First-principles data

MGGAC predicts that CH$_7$In$_3$O in P-1 has a hole mass (harmonic mean over directions) of 1.267 m_e.
SevenNet-0 (machine-learned potential) predicts that Co$_3$AgCu$_4$ in Cm has a volume of 12 Å³/atom.
r2SCAN meta-GGA gives Bi3SbV4O16 in P2 (+1.6% biaxial strain in the (100) plane) a lattice constant a of 4.958 Å, a lattice constant b of 12.19 Å, a lattice constant c of 5.383 Å, a density of 6.167 g/cm³, a mean distance to the nearest neighbour of 1.818 Å and a shortest distance from V to its first shell of neighbours of 1.663 Å.
r2SCAN meta-GGA predicts that MnNi$_7$ in P-6m2 has a net moment of 1.1 μB/atom.
r2SCAN+rVV10 gives MoSnS$_2$Te$_2$ in P-3m1 (on the lattice of ZrSnS2Te2) (remark: doubtful) a density of states within about 0.2 eV of the Fermi level of 0.500 states/eV per atom.
HSE06 hybrid DFT predicts that Ti$_5$Ta in P-62m (-1.2% uniaxial strain along [0001]) has a theoretical band gap of 0.0 eV.
HISS gives Sr$_2$AuCuP$_2$ in P-6m2 an elastic constant C44 of 39.21 GPa, a Poisson's ratio (Hill average) of 0.227, a longitudinal speed of sound in a polycrystal of 4.633 km/s, a transverse speed of sound in a polycrystal of 2.754 km/s and an elastic Debye temperature of 324.2 K.
GGA-PBEsol gives ordered SrMgZn$_{0.5}$Hg$_{1.5}$Si$_2$ in Pm a density of 6.532 g/cm³ and a mean distance to the nearest neighbour of 2.692 Å.
MACE-MPA-0 (machine-learned potential) predicts that Ge$_6$Se$_5$ in C2/m has a lowest optical phonon at the zone centre (negative if imaginary) of -38.06 cm⁻¹.
r2SCAN meta-GGA gives MnReB$_8$ in P2/m a mean distance from the Re site to its 12 nearest neighbours of 2.248 Å.
r2SCAN+D3(BJ) predicts that Sc$_2$S$_2$Se in R-3m has a mean electron mass of 0.82 m_e.
GGA-PBEsol gives FeCo$_5$Pd in R3m a density of states within about 0.2 eV of the Fermi level of 1.070 states/eV per atom, a spin polarisation near the Fermi level of -65.21 % and a largest spin moment on one atom of 2.445 μB.